Task: estimate the r²SCAN result for tin at the Σ7 (321)[-111] symmetric tilt grain boundary in fcc iridium (one solute atom per 0.83 nm²) (remark: this method missed its lab check).
Answer: segregation energy from a substitutional site in bulk Ir (negative if bound) (most stable site) -0.79 eV